DFT results

* ScAl7N8 in Cm, no. 8, Sn incorporated on the Al sublattice, an ordered alloy, on the 2a site with 4 N neighbours at a mean 1.91 Å: DD-RSH-CAM (remark: this method missed its lab check) transition level ε(+/−) measured from the VBM 4.75 eV, transition level ε(+/−) measured down from the CBM 1.26 eV
* AlN (wurtzite), Gd content 16.7% of cation sites, (0001) film at +3% biaxial strain, one quasi-random Al40Gd8N48 cell: DFT-PBEsol (remark: the same calculation in HSE06 missed its lab check; 4f levels left out) calculated VBM–CBM gap (counting any defect levels) 2.86 eV